Computed values

At the G0W0 from r2SCAN level, Al2GaAg (space group #166) shows a G0W0 electron lifetime at 2 eV of 14.0 fs, a hot-electron inelastic mean free path at 2 eV calculated with G0W0 of 19.0 nm, a hot-electron inelastic mean free path at 5 eV calculated with G0W0 of 4.1 nm, a G0W0 hole lifetime at 2 eV of 14.5 fs and a hot-hole inelastic mean free path λh at 2 eV from one-shot GW of 15.1 nm.
At the G0W0 from r2SCAN level, tantalum disilicide (space group #139) shows a G0W0 electron lifetime at 2 eV of 17.1 fs, a hot-electron inelastic mean free path at 2 eV calculated with G0W0 of 13.4 nm, a hot-electron inelastic mean free path at 5 eV calculated with G0W0 of 2.5 nm, a G0W0 hole lifetime at 2 eV of 8.9 fs and a hot-hole inelastic mean free path λh at 2 eV from one-shot GW of 5.2 nm.